{"formula": "MgSe₈Zn₇", "sg": "F4̄3m, cubic", "case": "Tiᵢ, alloy with ordered site occupancies", "xc": "HSE06", "remark": "a lower state may be missing; this method missed its lab check on levels", "emission width at 300 K (hole capture at charge +1) [eV]": 0.28}
{"formula": "3R-molybdenum disulphide", "sg": "R3m, rhombohedral", "case": "Cr(Mo)", "xc": "DD-RSH-CAM", "remark": "this method missed its lab check on levels", "emission width at 300 K (hole capture at charge -1) [eV]": 0.20}
{"formula": "Al₃GaP₄", "sg": "P4̄3m, cubic", "case": "Au(Ga), alloy with ordered site occupancies", "xc": "HSE06", "emission width at 300 K (hole capture at charge -2) [eV]": 0.26}
{"formula": "Al₂AsSb", "sg": "P4̄m2, tetragonal", "case": "Mo(Al), alloy with ordered site occupancies", "xc": "HSE06", "emission width at 300 K (electron capture at charge +1) [eV]": 0.27}
{"formula": "magnesium aluminate spinel", "case": "Niᵢ", "xc": "HSE06", "remark": "a lower state may be missing; this method missed its lab check on levels", "emission width at 300 K (hole capture at charge +1) [eV]": 0.88}
{"formula": "MgSe₂Zn", "sg": "P4̄m2, tetragonal", "case": "Ru(Zn), alloy with ordered site occupancies", "xc": "HSE06", "emission width at 300 K (hole capture at charge -1) [eV]": 0.27}
{"formula": "zirconium silicate", "sg": "I4₁/amd, tetragonal", "case": "B(O)", "xc": "DD-RSH-CAM", "remark": "a charge may not be stable", "emission width at 300 K (hole capture at charge +2) [eV]": 1.01}
{"formula": "cubic boron arsenide", "case": "Pt(B)", "xc": "DD-RSH-CAM", "emission width at 300 K (electron capture at charge +1) [eV]": 0.21}
{"formula": "S₃SeZn₄", "sg": "P4̄3m, cubic", "case": "Moᵢ, alloy with ordered site occupancies", "xc": "HSE06", "remark": "a lower state may be missing; this method missed its lab check on levels", "emission width at 300 K (hole capture at charge +1) [eV]": 0.31}
{"formula": "AlGa₃P₄", "sg": "P4̄3m, cubic", "case": "Rh(Al), alloy with ordered site occupancies", "xc": "HSE06", "remark": "a lower state may be missing; a charge may not be stable", "emission width at 300 K (electron capture at charge +1) [eV]": 0.27}
{"formula": "MgSe₄Zn₃", "sg": "P4̄3m, cubic", "case": "Sb(Se), alloy with ordered site occupancies", "xc": "HSE06", "remark": "not checked against measurements", "emission width at 300 K (electron capture at charge 0) [eV]": 0.39}
{"formula": "monoclinic As2Se3", "sg": "P21/c", "case": "Re on As's site, on the 4e site with 3 Se neighbours at a mean 2.43 Å", "xc": "HSE06", "remark": "a lower state may be missing", "emission width at 300 K (hole capture at charge -1) [eV]": 0.33}
{"formula": "argutite (germania)", "case": "K(Ge)", "xc": "DD-RSH-CAM", "remark": "a charge may not be stable", "emission width at 300 K (hole capture at charge -2) [eV]": 0.76}
{"formula": "zinc-blende aluminum phosphide", "sg": "F4̄3m, cubic", "case": "Mn(Al)", "xc": "HSE06", "remark": "this method missed its lab check on levels", "emission width at 300 K (electron capture at charge 0) [eV]": 0.27}